Calculated properties

[r2SCAN] Sc2MnOs3 [P63/mmc]: volume per atom = 16.3 Å3/atom
[r²SCAN+rVV10] LuTaO4 [#60]: density ρ = 9.09 g/cm^3, atomisation energy per atom = 7.60 eV atom⁻¹; vs lab value: LuTaO4 (phase not stated): density = 9.75 g/cm³
[r²SCAN+rVV10] HfAl2Ge [I4/mmm]: compression modulus = 120 GPa
[r2SCAN] MoAlSi [#153]: r²SCAN ΔE_ads(O) = -1.52 eV, r²SCAN ΔE_ads(N) = -1.25 eV, nitrogen adsorption energy minus oxygen adsorption energy with the r2SCAN meta-GGA functional = 0.277 eV
[r²SCAN+rVV10] ordered Ga0.5Al0.5Sb [#160], neutral vacancy on the Al sublattice (V_Al), Al-rich: E_f = 2.74 eV
[r2SCAN] Sc3Rh2Hg3 [#189]: total magnetic moment per atom = 0.00 μ_B/atom
[r²SCAN+rVV10] MgCN2 [#166]: total magnetic moment per atom = 0.00 μ_B/atom
[r²SCAN+D4] Y3C2 [#164]: density ρ = 4.59 g/cm^3, energy above the convex hull of competing phases = 10 meV per atom, density of states at the Fermi level = 0.34 per eV per atom
[r²SCAN+rVV10] As4Se3 [R-3m]: shear elastic modulus = 25 GPa, Young's modulus = 62 GPa
[r2SCAN] Ta2MoIr [P42/mmc], (100) surface (remark: on the Ta side of (100), C next to Ta, H to Ir): dissociative chemisorption energy of CH4 with fragments on neighbouring sites at the r²SCAN level = -0.61 eV
[the study of a defect (r²SCAN, along one configuration coordinate)] Ag6GeO4(SO4) [#141], Sc atom occupying a Ge lattice site (Sc_Ge): defect emission linewidth (FWHM) at T = 300 K = 0.25 eV
[r2SCAN] KNb4O6 [#123]: formation energy per atom = -2.48 eV atom⁻¹
[r2SCAN] orthorhombic perovskite HoGaO3 (remark: 4f moments left out): total magnetic moment per atom = 0.00 μ_B/atom
[r²SCAN+rVV10, against HSE06's band edges] As2Te2S [R-3m], interstitial As (remark: relaxed again to a volume 8% larger than its try's): donor level below the CBM = 0.32 eV, acceptor energy level EA measured from the top of the valence band = 0.69 eV, deepest defect level measured from the nearest band edge = 0.32 eV
[HSE06] Ca14CdZnO16 [#99]: volume per atom = 13.5 Å3/atom
[r2SCAN] Mn2Fe3Co6Ge [#71]: density ρ = 8.45 g/cm^3, energy above the convex hull of competing phases = 17 meV per atom, atomisation energy per atom = 4.62 eV atom⁻¹, density of states at the Fermi level = 0.19 per eV per atom
[r2SCAN] NbSi [#71]: density ρ = 6.03 g/cm^3, energy above the convex hull of competing phases = 126 meV per atom, atomisation energy per atom = 6.08 eV atom⁻¹, density of states at the Fermi level = 0.16 per eV per atom
[r2SCAN] Sr3Au2 [#148]: shear elastic modulus = 12 GPa, Young's modulus = 31 GPa
[HSE06] HgAl2Se2 [#166]: computed Eg (direct) = 1.90 eV
[r²SCAN+rVV10] Ca6Zn23 [#225]: volume per atom = 17.4 Å3/atom
[r2SCAN] LiNb7O12 (010) [#14]: surface energy = 0.95 J/m2
[r²SCAN+rVV10] PbIn4Te7 [Pmn21]: volume per atom = 37.5 Å3/atom
[RPBE] TiTaC2 (110) [#123]: Ead of H using RPBE = 0.22 eV, OH adsorption energy (RPBE) = -0.294 eV, energy of adsorption of H minus that of OH using the Hammer–Hansen–Nørskov revised PBE (RPBE) functional = 0.51 eV
[r2SCAN] YTi4N6 (10-1) [#12]: surface energy = 0.62 J/m2
[an optimally tuned hybrid with spin-orbit coupling] Sr4Hf3GeO12 [#2]: computed energy band gap = 6.63 eV
[r2SCAN] CeSiO (130) [#63]: r2SCAN molecular adsorption energy of NH3 = -0.86 eV
[r²SCAN0] Y8Sc7SbO24 [#2]: formation energy per atom = -3.70 eV atom⁻¹
[r2SCAN] Co5Ir3 (20-1) [#15]: r²SCAN ΔE_ads(H) = -0.656 eV
[r2SCAN] Pr3Cu4Sn4 [Immm], (011) surface: r2SCAN molecular adsorption energy of CH4 = -0.26 eV
[a search for surface states (r²SCAN)] MgAl2GeN4 [#121] (remark: may differ on a face or cut of like energy): computed intrusion of empty surface bands into the bulk gap = 0.72 eV, computed energy by which filled surface states extend into the bandgap = 0.65 eV, computed energy range of the band gap covered by surface states = 1.37 eV
[r²SCAN+rVV10] La2SnI8 [#12]: compression modulus = 17 GPa
[r²SCAN+rVV10] Hg2Mo2TeO9 [P21/c]: total magnetic moment per atom = 0.00 μ_B/atom